Calculated properties

- Mo2SSe3 (P3m1), neutral Se vacancy (site 3 of 3), 24-atom cell: r2SCAN+rVV10 calculated gap between filled and empty levels 0.073 eV
- InAlN2 (P3m1): PW91 calculated band gap 1.15 eV [lab value: Al0.5In0.5N (alloy, wurtzite, P63mc): optical gap 2.56 eV (film, sputtered on sapphire, degenerate n-type 10^20-10^21 cm-3, Burstein-Moss shifted)]
- CoRuAl2 (P4/mmm, tetragonal): PBEsol density of states within about 0.2 eV of the Fermi level 0.567 states/eV per atom, mean Fermi velocity 3.856 10⁵ m/s
- LiGaTe2 (R3m, rhombohedral), Ti substituting for Ga, on 1 of 7 sublattice sites: PBE (remark: doubtful: it includes the strain energy of another functional's geometry) substitution energy -0.06 eV
- 1T-SnSe2, Hf substituting for Sn, -1% biaxial strain in the (0001) plane, 1/9 doping: rev-vdW-DF2 calculated widest gap near the Fermi level 0.316 eV, calculated gap between filled and empty levels 0.316 eV [lab value: undoped SnSe2 (P-3m1): band gap 1.02 eV]
- L10 TiGa(110) surface (P4/mmm, tetragonal), d_slab = 3.9 Å: revPBE work function 3.58 eV
- Sc2O3(0001) surface (P-3m1, trigonal), d_slab = 5.6 Å: PBEsol surface energy 0.61 J/m²
- Cd2Zn2SeTe3(11-20) surface (R3m, rhombohedral), d_slab = 6.7 Å: SevenNet-l3i5 (machine-learned potential) surface energy 0.23 J/m²